Calculated properties

| Compound | Symmetry | Case | Theory | Remark | Result |
|---|---|---|---|---|---|
| Mo₃Se₅S | - | sheet | HSE06@PBE | doubtful | ionization energy 5.61 eV |
| PbSiC₂ | P-4m2 | neutral vacant Si site (Va(Si)), periodic cell with 32 atoms | GGA-PBE | - | mean outward shift of the defect site's first shell of neighbours 0.429 Å; largest shift of a host atom 0.430 Å |
| In2GaSb3 | P3m1 | - | r²SCAN+SOC | doubtful | density of states within about 0.4 eV of the Fermi level 0.033 states/eV per atom |
| LiGaO₂ (lithium gallium oxide) | I4₁/amd | (001) facet, 10.7 Å thick film | r²SCAN | doubtful: it includes the strain energy of another functional's geometry | surface energy 1.25 J/m2 |